{"compound": "the gas-phase reaction BiH2(OH) → BiH + H2O", "method": "transition-state theory on CCSD(T)//PBE0-D3(BJ)", "remark": "not checked against measurements; the products need a change of spin", "log10 of the high-pressure rate constant in s⁻¹ (200 °C)": -3.7, "log10 of the high-pressure rate constant in s⁻¹ (300 °C)": -0.7, "log10 of the high-pressure rate constant in s⁻¹ (400 °C)": 1.4}
{"compound": "near-interfacial oxygen vacancy in the Al2O3/GaN(0001) system", "system": "N-face (000-1) GaN/a-Al2O3 interface 2, site 3.2 Å into the Al2O3, bonded to 3 Al", "method": "DFT-r2SCAN", "remark": "one site in one model; one charge is only metastable; the glass itself may hold the carrier; the same calculation in HSE06 missed its lab check", "transition level above valence band of GaN (+1/0) [eV]": 2.61}
{"compound": "substitutional I on the Si site 3.1 Å below the Ni-terminated δ-Ni2Si(100) surface", "system": "cell edges b₀ < a₀ < c₀", "method": "BEEF-vdW on rescaled rev-vdW-DF2 geometries", "remark": "the same calculation in rev-vdW-DF2 missed its lab check on pure metals; metastable, as a structure with a displaced host atom lies lower; reference state: a host atom moved far off its site", "segregation energy (from the like site 3.5 Å deep, negative if this site is favored) [eV]": 0.42}
{"compound": "clean Si(001) 2×1", "system": "reaction SiH4(g) → SiH3* + H* (dissociative adsorption) at neighbouring atoms of two dimers in one row (bare Si and bare Si), cell cross-section 2.36 nm² parallel to the surface", "method": "r2SCAN+rVV10", "zero-point correction to the activation barrier (from the adsorbed state) [eV]": -0.05, "zero-point correction to the transition-state energy (relative to the separated reactants) [eV]": -0.01, "zero-point correction to the adsorption energy before reaction [eV]": 0.04}
{"compound": "stack of α-In2Se3 (fourfold side down), α-In2Se3 (fourfold side up) and α-In2Se3 (fourfold side down) (bottom to top) in AbBcA CaBbC AbBcA stacking", "system": "sites labeled bottom to top, uppercase for anions and lowercase for cations", "method": "DFT (LDA)", "remark": "not checked against measurements", "lattice constant (fixed at the lone layer's) [Å]": 3.982, "electrostatic potential step (vacuum above minus below) [mV]": -1265.8, "out-of-plane 2D polarization (positive upward) [pC/m]": -11.208}
{"compound": "a-In-Ga-O (cation ratio In:Ga = 1:1)", "system": "In atom (bonded to 5 O at 2.09 to 2.17 Å), defect-free quenched configuration #4", "method": "r2SCAN with semicore states", "remark": "such values missed their lab check, which had only other elements; a learned potential made the glass", "quadrupole coupling C_Q of ¹¹⁵In [MHz]": 287}
{"compound": "gas-phase reaction VMe4 → VMe3 + Me", "method": "ωB97M(2)//PBE0-D3(BJ)", "bond dissociation enthalpy at 298 K [kJ/mol]": 232.3}
{"compound": "SiC (silicon carbide)", "space_group": "P6_3mc", "system": "one Ge atom replacing one Si atom at the (5,3)-type triple Shockley SF on (0001), polytype 4H, Zhdanov indices listed towards the silicon face, defect charge 0, with respect to its h site in the unfaulted crystal", "method": "PBEsol on rescaled r2SCAN geometries (VASP)", "remark": "not checked against measurements", "site energy (0.9 Å from the fault's middle towards the anion face, in cubic stacking) [eV]": 0.019, "site energy (1.6 Å from the fault's middle towards the cation face, in hexagonal stacking) [eV]": -0.001}